First-principles data

PET-OMat-S (machine-learned potential) run on SnNi₃ (space group I4/mmm), Pb_Sn, 1 in 8 finished: substitution energy = 1.36 eV
SevenNet-l3i5 (machine-learned potential) run on Al₁₃Ba₇ (space group P3̄m1), La_Ba (site 2 of 4), 1 in 14 finished: substitution energy = -0.68 eV
r2SCAN meta-GGA run on Ag2MnSnS4 (space group I-42m), Pb substituting for Ag, 1 in 8 finished: substitution energy = 0.62 eV
r²SCAN+SOC run on Mo₂C (space group P3̄1m), Ag_Mo, 1 in 18 (remark: doubtful: it includes the strain energy of another functional's geometry) finished: substitution energy = 2.41 eV
DFT (PBEsol) run on InCu₂SeS₂ (space group Cc), Te_Se, 1 in 6 finished: substitution energy = 0.42 eV
DFT (PBEsol) run on ordered Sn₀.₄Ge₀.₂Si₀.₄ (space group C2/m), Al_Ge, 1 in 6 finished: substitution energy = 0.43 eV
r2SCAN meta-GGA run on AlNb₂C MAX phase, Lu_Nb, 1 in 16 finished: substitution energy = 0.33 eV
PET-OMat-S (machine-learned potential) run on AlAcS₃ (space group C2/m), Cl_S (next to 2 Al), 1 in 18 finished: substitution energy = -0.17 eV
optB88-vdW run on Ti3VC2N2 (space group P4/mmm), Sn substituting for V, 1 in 4 (remark: doubtful: it includes the strain energy of another functional's geometry) finished: substitution energy = 6.26 eV
DFT (PBEsol) run on InScLa (space group P4/nmm), Zn_In, 1 in 8 finished: substitution energy = 0.65 eV
HSE06 hybrid DFT run on Ga₃Y₄Mg (space group P4/mmm), Cd_Mg, 1 in 4 finished: substitution energy = -0.50 eV
DFT-LDA run on ordered Sn₀.₂₅Si₀.₂₅Ge₀.₅ (space group P4̄m2), Ga_Si (site 2 of 2), 1 in 6 finished: substitution energy = -0.07 eV
HSE06 hybrid DFT run on Ti₈C₅ (space group R3̄m), Ge_C (site 3 of 3), 1 in 10 finished: substitution energy = 4.54 eV
MS-B86bl run on TiHf₂S₂Se₄ (space group P3̄m1), vanadium dopant on a Hf site, 1 in 8 (remark: doubtful: it includes the strain energy of another functional's geometry) finished: substitution energy = 2.17 eV
DFT (PBEsol) run on SnPt₂Ca₂ (space group C2/m), Ge_Sn, 1 in 6 finished: substitution energy = 0.02 eV
PET-OMat-S (machine-learned potential) run on hexagonal PdTe, Na_Pd, 1 in 16 finished: substitution energy = -0.12 eV
DFT-LDA run on MoGa3 (space group P42/mnm), Zn substituting for Ga (3-fold site), 1 in 24 (remark: doubtful: it includes the strain energy of another functional's geometry) finished: substitution energy = 0.76 eV
optPBE-vdW run on AlIn₅As₄Sb₂ (space group P1), Se_Sb (next to 1 Al and 3 In), 1 in 4 (remark: doubtful: it includes the strain energy of another functional's geometry) finished: substitution energy = -0.56 eV
r2SCAN meta-GGA run on ordered Cd₀.₃₇₅Zn₀.₆₂₅Te (space group Cm), Sb_Te (site 6 of 8), 1 in 24 finished: substitution energy = 1.66 eV
BEEF-vdW run on BaMoO3 (space group P63/mmc), Sb substituting for Mo, 1 in 8 (remark: doubtful: it includes the strain energy of another functional's geometry) finished: substitution energy = 3.27 eV
DFT-LDA run on Zr₃PbO₇ (space group P2₁/m), N_O (site 6 of 7), 1 in 28 (remark: doubtful: it includes the strain energy of another functional's geometry) finished: substitution energy = 4.89 eV
DFT (PBEsol) run on MgHg2Te3 (space group P3m1), Bi substituting for Te (site 3 of 6), 1 in 18 finished: substitution energy = 1.42 eV
DFT-LDA run on Nb₈Na₃K₃P₅O₃₅ (space group R32), F_O (site 6 of 7), 1 in 35 (remark: doubtful: it includes the strain energy of another functional's geometry) finished: substitution energy = 0.95 eV
HSE06 hybrid DFT run on Cd2Sn2AsSb3 (space group C2), Bi substituting for Cd, 1 in 8 (remark: doubtful) finished: substitution energy = 1.68 eV